Computed values

zircon (ZrSiO4), N–P defect pair (N_O–P_Si), lowest-energy configuration for each charge state
functional: DD-r2SCAN
remark: not checked against measurements
relaxation volume (charge state +1, electron reservoir at the VBM): 0.6 Å^3
relaxation volume in charge state +1 with the Fermi level at the conduction band minimum: 4.9 Å^3

cubic Sc2O3, Mg–vacancy defect pair (Mg_Sc–V_O), lowest-energy configuration for each charge state
functional: hybrid DFT (HSE06)
remark: not checked against measurements
relaxation volume (charge state +1, electron reservoir at the VBM): -0.2 Å^3
relaxation volume in charge state +1 with the Fermi level at the conduction band minimum: 1.1 Å^3
minimum dE_f/dε over defect orientations for biaxial tensile strain in the (001) plane, q = +1, EF at the VBM: -6 meV/%
max. slope of formation energy vs. (001) biaxial tensile strain across orientational variants of the defect, q = +1, EF = VBM: 7 meV/%
dE_f/dε for uniaxial stress ∥ [110] (ε > 0 in tension, q = +1, EF = E_VBM, min. over orientations): -27 meV/%
max. dE_f/dε over orientations (uniaxial stress ∥ [110], tensile ε > 0, q = +1, EF = E_VBM): 30 meV/%

GaAs, Rh replacing Ga, lowest-energy configuration for each charge state
functional: hybrid DFT (HSE06)
remark: the spin is unsure
Ω_rel at q = 0: -3.0 Å^3
minimum dE_f/dε over defect orientations for biaxial tensile strain in the (001) plane, charge state 0: -52 meV/%
largest (most positive or least negative) strain derivative of the formation energy among defect orientations, (001) biaxial tension, q = 0: 49 meV/%
minimum ∂E_form/∂ε over orientations, uniaxial tension along [110] with lateral relaxation, charge state 0: -26 meV/%
rate of change of the formation energy with uniaxial-stress tensile strain along [110], q = 0, highest value over orientations: 24 meV/%

hafnon (HfSiO4), La–N defect pair (La_Hf–N_O), lowest-energy configuration for each charge state
functional: DFT (r2SCAN)
remark: not checked against measurements
Ω_rel at q = 0: 20.0 Å^3

alpha-Al2O3 (R-3c), Ca–F defect pair (Ca_Al–F_O), lowest-energy configuration for each charge state
functional: hybrid DFT (HSE06)
remark: not checked against measurements
Ω_rel at q = 0: 12.7 Å^3
dE_f/dε for biaxial strain in the (001) plane, tension positive, q = 0: -381 meV/%
minimum ∂E_form/∂ε over orientations, uniaxial tension along [100] with lateral relaxation, charge state 0: -152 meV/%
rate of change of the formation energy with uniaxial-stress tensile strain along [100], q = 0, highest value over orientations: -107 meV/%

ordered Hf0.5Zr0.5O2 (Pc), N–Sr defect pair (N_O–Sr_Hf), chemically ordered alloy, most stable configuration at every charge state
functional: hybrid DFT (HSE06)
remark: not checked against measurements
relaxation volume (charge state +1, electron reservoir at the VBM): 14.8 Å^3
relaxation volume in charge state +1 with the Fermi level at the conduction band minimum: 16.5 Å^3
∂E^f/∂ε_biax, (001) plane, tensile ε > 0, q = +1, EF = VBM: -175 meV/%
strain derivative of the defect formation energy under uniaxial tension along [100], charge state +1, Fermi level at the VBM: -98 meV/%

rutile GeO2 (P42/mnm), Ga on Ge's site next to Ga on Ge's site, in its lowest form at each charge
functional: hybrid DFT (HSE06)
remark: not checked against measurements
Ω_rel at q = 0: 7.6 Å^3

bcc Fe (Im-3m), Re on a lattice site
functional: RPBE
remark: this method missed its lab check
relaxation volume ΔV_rel: 5.7 Å^3
formation energy sensitivity to equibiaxial tensile strain in the (110) plane, ∂E_form/∂ε: -70 meV/%
strain derivative of the defect formation energy under uniaxial tension along [100]: -19 meV/%

C (Fd-3m), interstitial Pt, in the lowest form on its migration path
functional: DFT (r2SCAN)
remark: a rival form or path lies close; this method missed its lab check
Ω_rel at q = 0: 24.8 Å^3

monoclinic HfO2 (P2_1/c), Al–W defect pair (Al_Hf–W_Hf), lowest-energy configuration for each charge state
functional: hybrid DFT (HSE06)
remark: not checked against measurements
relaxation volume (charge state -1, electron reservoir at the VBM): -7.4 Å^3
relaxation volume in charge state -1 with the Fermi level at the conduction band minimum: -7.5 Å^3

wurtzite GaN (P63mc), Zn on Ga's site next to a vacancy of N, in its lowest form at each charge
functional: DD-r2SCAN
remark: not checked against measurements
relaxation volume (charge state +2, electron reservoir at the VBM): 10.5 Å^3
relaxation volume in charge state +2 with the Fermi level at the conduction band minimum: 22.6 Å^3
∂E^f/∂ε_biax, (001) plane, tensile ε > 0, q = +2, EF = VBM: -272 meV/%
dE_f/dε for uniaxial stress ∥ [100] (ε > 0 in tension, q = +2, EF = E_VBM, min. over orientations): -103 meV/%
max. dE_f/dε over orientations (uniaxial stress ∥ [100], tensile ε > 0, q = +2, EF = E_VBM): -85 meV/%

rutile SnO2, Ca replacing Sn, lowest-energy configuration for each charge state
functional: HSEsol
remark: not checked against measurements
relaxation volume (charge state -2, electron reservoir at the VBM): 11.8 Å^3
relaxation volume in charge state -2 with the Fermi level at the conduction band minimum: -5.3 Å^3
∂E^f/∂ε_biax, (001) plane, tensile ε > 0, q = -2, EF = VBM: -189 meV/%
strain derivative of the defect formation energy under uniaxial tension along [100], charge state -2, Fermi level at the VBM: -38 meV/%

4H-SiC (P6_3mc), Si–Ti defect pair (Si_C–Ti_Si), lowest-energy configuration for each charge state
functional: DFT (r2SCAN)
remark: not checked against measurements
Ω_rel at q = 0: 19.0 Å^3
dE_f/dε for biaxial strain in the (001) plane, tension positive, q = 0: -636 meV/%
slope of defect formation energy vs. axial tensile strain, uniaxial stress in the [100] direction, q = 0: -254 meV/%

GaP, Ru replacing Ga, lowest-energy configuration for each charge state
functional: DD-r2SCAN
remark: the spin is unsure; not checked against measurements
relaxation volume (charge state -1, electron reservoir at the VBM): -3.2 Å^3
relaxation volume in charge state -1 with the Fermi level at the conduction band minimum: -0.4 Å^3
∂E^f/∂ε_biax, (001) plane, tensile ε > 0, q = -1, EF = VBM: 21 meV/%
dE_f/dε for uniaxial stress ∥ [110] (ε > 0 in tension, q = -1, EF = E_VBM, min. over orientations): -12 meV/%
max. dE_f/dε over orientations (uniaxial stress ∥ [110], tensile ε > 0, q = -1, EF = E_VBM): 33 meV/%

CaF2 (Fm-3m), Na on Ca's site next to a vacancy of F, in its lowest form at each charge
functional: DFT (r2SCAN)
remark: not checked against measurements
relaxation volume (charge state +1, electron reservoir at the VBM): 0.7 Å^3
relaxation volume in charge state +1 with the Fermi level at the conduction band minimum: 11.4 Å^3

AlN, C–Ca defect pair (C_N–Ca_Al), lowest-energy configuration for each charge state
functional: DD-r2SCAN
remark: the pair may not be bound; not checked against measurements
relaxation volume (charge state -2, electron reservoir at the VBM): 17.1 Å^3
relaxation volume in charge state -2 with the Fermi level at the conduction band minimum: 3.1 Å^3
∂E^f/∂ε_biax, (001) plane, tensile ε > 0, q = -2, EF = VBM: -709 meV/%
strain derivative of the defect formation energy under uniaxial tension along [100], charge state -2, Fermi level at the VBM: -252 meV/%

IrO2 (P4_2/mnm), Ar_i diffusion, Ar adjacent to 3 Ir and 6 O at the highest saddle of the three-dimensional diffusion path, with host Ir shifted out of lattice positions
functional: DFT (r2SCAN)
remark: rough, from a coarse k-mesh
relaxation volume ΔV_rel: 21.6 Å^3

bixbyite In2O3, Sc–vacancy defect pair (Sc_In–V_In), lowest-energy structure on the migration pathway
functional: DFT (PBEsol)
remark: a rival form or path lies close; not checked against measurements
relaxation volume (charge state -3, electron reservoir at the VBM): 4.8 Å^3
relaxation volume in charge state -3 with the Fermi level at the conduction band minimum: -11.1 Å^3

α-quartz SiO2 (P3_221), Al–Cu defect pair (Al_Si–Cu_i), lowest-energy configuration for each charge state
functional: hybrid DFT (HSE06)
remark: not checked against measurements
relaxation volume (charge state +1, electron reservoir at the VBM): 13.4 Å^3
relaxation volume in charge state +1 with the Fermi level at the conduction band minimum: 30.3 Å^3

Ge, Ga-vacancy complex (Ga_Ge–V_Ge), lowest-energy configuration for each charge state
functional: hybrid DFT (HSE06)
Ω_rel at q = 0: -11.3 Å^3
minimum dE_f/dε over defect orientations for biaxial tensile strain in the (001) plane, charge state 0: 45 meV/%
largest (most positive or least negative) strain derivative of the formation energy among defect orientations, (001) biaxial tension, q = 0: 109 meV/%
minimum ∂E_form/∂ε over orientations, uniaxial tension along [110] with lateral relaxation, charge state 0: 10 meV/%
rate of change of the formation energy with uniaxial-stress tensile strain along [110], q = 0, highest value over orientations: 90 meV/%

InP, O–Si defect pair (O_P–Si_In), lowest-energy configuration for each charge state
functional: DD-r2SCAN
relaxation volume (charge state +2, electron reservoir at the VBM): -12.1 Å^3
relaxation volume in charge state +2 with the Fermi level at the conduction band minimum: 16.0 Å^3
minimum dE_f/dε over defect orientations for biaxial tensile strain in the (001) plane, q = +2, EF at the VBM: 16 meV/%
max. slope of formation energy vs. (001) biaxial tensile strain across orientational variants of the defect, q = +2, EF = VBM: 114 meV/%
dE_f/dε for uniaxial stress ∥ [110] (ε > 0 in tension, q = +2, EF = E_VBM, min. over orientations): -10 meV/%
max. dE_f/dε over orientations (uniaxial stress ∥ [110], tensile ε > 0, q = +2, EF = E_VBM): 92 meV/%